According to rVV10, Sb incorporated on the Se sublattice (site 3 of 3) in monoclinic SnHf2SSe5 in Cm (1 in every 30 substituted) has a theoretical E_LUMO − E_HOMO of 0.000 eV.
At the PBEsol level, monoclinic ScLuH2O2Se2 in Pm shows an electron effective mass of 1.18 mₑ.
At the r2SCAN+rVV10 level, Pb incorporated on the Te sublattice (3-fold site) in β-As2Te3 in R-3m (1 in every 21 substituted) shows a theoretical E_LUMO − E_HOMO of 0.000 eV.
According to PBEsol, the (010) surface of Li2S in Pnma (9.4 Å film) has an IP of 5.04 eV.
According to PBEsol, tetragonal Ir2TaZr in P4/mmm has a mean density of states in a window of roughly ±0.2 eV centred on EF of 0.801 states/eV per atom, a ⟨vF⟩ of 4.168 10⁵ m/s, a Voigt–Reuss–Hill shear modulus of 77.94 GPa, a polycrystalline Young's modulus (Hill) of 210.6 GPa, a C11 of 317.2 GPa and a C12 of 165.4 GPa.
According to r2SCAN+SOC, the orthorhombic Pd5PtGeSi2 (010) surface in Amm2 (11.2 Å thick) has a work function Φ of 4.61 eV.
At the HSE06 level, Cu incorporated on the Pt sublattice in A15 PtMo3 in Pm-3n (1 in every 8 substituted) shows a mean density of states in a window of roughly ±0.4 eV centred on EF of 0.748 states/eV per atom.
According to MACE-MPA-0 (machine-learned potential), the tetragonal ZnNiYSi2 (100) surface in I-4m2 (3.9 Å thick) has a specific surface energy of 1.41 J/m2.
According to HSE06, tetragonal Cu4Ag5 in I4mm has a mean density of states in a window of roughly ±0.4 eV centred on EF of 0.235 states/eV per atom.
According to r2SCAN, Ti incorporated on the Ta sublattice in tetragonal AuIr2Ta2 in P4/mbm (x_Ti = 8.33%) has a unit-cell parameter a of 7.579 Å, a unit cell dimension c of 2.928 Å, a ⟨d⟩ from the doped site to its 12 NNs of 2.876 Å and a lattice volume change on a per-atom basis of -0.441 %.
At the HSE06 level, the (110) surface of Co2V2O7 in C2/m (9.8 Å film) shows an avg. NN distance rNN of 1.757 Å, a film thickness measured between the outermost atomic centers of 9.430 Å and a shortest interatomic distance d_min of 1.676 Å.
At the PBEsol level, a neutral Y vacancy defect in rhombohedral Y3MgBa3Se8 in R-3m (30-atom simulation cell, with respect to the elemental phases) shows a formation enthalpy of 5.34 eV.